Simulation summary

compound	space group	system	method	result
magnesium zinc telluride (MgZnTe2)	Pmn21, #31	p-type conduction	r2SCAN + spin-orbit coupling	Seebeck coefficient at 900 K and a carrier concentration of 1e+18 cm⁻³ 651 μV/K; Seebeck coefficient at 900 K and a carrier concentration of 1e+19 cm⁻³ 453 μV/K; Seebeck coefficient at 900 K and a carrier concentration of 1e+20 cm⁻³ 260 μV/K; Seebeck coefficient at 900 K and a carrier concentration of 1e+21 cm⁻³ 97 μV/K
barium strontium arsenide (BaSrAs2)	P-62m, #189	p-type conduction	HSE06 + spin-orbit coupling	Seebeck coefficient at 900 K and a carrier concentration of 1e+18 cm⁻³ 137 μV/K; Seebeck coefficient at 900 K and a carrier concentration of 1e+19 cm⁻³ 412 μV/K; Seebeck coefficient at 900 K and a carrier concentration of 1e+20 cm⁻³ 235 μV/K; Seebeck coefficient at 900 K and a carrier concentration of 1e+21 cm⁻³ 90 μV/K
rubidium cadmium bromide	Pnma, #62	electron transport	r2SCAN + spin-orbit coupling	Seebeck coefficient at 900 K and a carrier concentration of 1e+18 cm⁻³ -506 μV/K; Seebeck coefficient at 900 K and a carrier concentration of 1e+19 cm⁻³ -310 μV/K; Seebeck coefficient at 900 K and a carrier concentration of 1e+20 cm⁻³ -134 μV/K
yttrium scandate	R-3, #148	electron transport	r2SCAN + spin-orbit coupling	Seebeck coefficient at 900 K and a carrier concentration of 1e+18 cm⁻³ -844 μV/K; Seebeck coefficient at 900 K and a carrier concentration of 1e+19 cm⁻³ -646 μV/K; Seebeck coefficient at 900 K and a carrier concentration of 1e+20 cm⁻³ -448 μV/K; Seebeck coefficient at 900 K and a carrier concentration of 1e+21 cm⁻³ -253 μV/K
Ruddlesden-Popper Sr2ZrO4	-	electron transport	r2SCAN + spin-orbit coupling	Seebeck coefficient at 900 K and a carrier concentration of 1e+18 cm⁻³ -623 μV/K; Seebeck coefficient at 900 K and a carrier concentration of 1e+19 cm⁻³ -425 μV/K; Seebeck coefficient at 900 K and a carrier concentration of 1e+20 cm⁻³ -227 μV/K; Seebeck coefficient at 900 K and a carrier concentration of 1e+21 cm⁻³ -55 μV/K
magnesium zinc sulfide (Mg2ZnS3)	Cc, #9	p-type conduction	HSE06 + spin-orbit coupling	Seebeck coefficient at 900 K and a carrier concentration of 1e+18 cm⁻³ 789 μV/K; Seebeck coefficient at 900 K and a carrier concentration of 1e+19 cm⁻³ 591 μV/K; Seebeck coefficient at 900 K and a carrier concentration of 1e+20 cm⁻³ 393 μV/K; Seebeck coefficient at 900 K and a carrier concentration of 1e+21 cm⁻³ 200 μV/K
Li16Ta2ON8	R-3	holes	HSE06 + spin-orbit coupling	Seebeck coefficient at 900 K and a carrier concentration of 1e+18 cm⁻³ 852 μV/K; Seebeck coefficient at 900 K and a carrier concentration of 1e+19 cm⁻³ 654 μV/K; Seebeck coefficient at 900 K and a carrier concentration of 1e+20 cm⁻³ 456 μV/K; Seebeck coefficient at 900 K and a carrier concentration of 1e+21 cm⁻³ 257 μV/K
As2 P6 Sr5	C2/m, #12	electron transport	r2SCAN + spin-orbit coupling	Seebeck coefficient at 900 K and a carrier concentration of 1e+18 cm⁻³ -691 μV/K; Seebeck coefficient at 900 K and a carrier concentration of 1e+19 cm⁻³ -498 μV/K; Seebeck coefficient at 900 K and a carrier concentration of 1e+20 cm⁻³ -303 μV/K; Seebeck coefficient at 900 K and a carrier concentration of 1e+21 cm⁻³ -120 μV/K